Calculated properties

Zr₂Zn₃ (P4/mbm, tetragonal)
functional: r2SCAN
formation energy from the elements: -0.3 eV atom⁻¹

WRh₆Pt (C2/m, monoclinic)
functional: r2SCAN
bulk modulus B0: 287 GPa

InBiPo (Pnma, orthorhombic)
functional: r²SCAN+rVV10
occupied Bi 6p band centre relative to the VBM: -2.19 eV
Po 6p electron count per atom (filled states): 4.2
occupied Po 6p band centre relative to the VBM: -2.66 eV

Sc₂MgHg (Fm3̄m, cubic)
functional: r2SCAN
DOS at EF: 0.71 per eV per atom